According to PET-OMAD-S (machine-learned potential), Rh4Pt5 (I4/mmm) has a G_Hill of 117.0 GPa, a polycrystalline Young's modulus (Hill) of 306.8 GPa, an elastic tensor component C11 of 442.2 GPa, an elastic tensor component C12 of 162.5 GPa, an elastic tensor component C13 of 208.9 GPa and an elastic tensor component C33 of 391.8 GPa.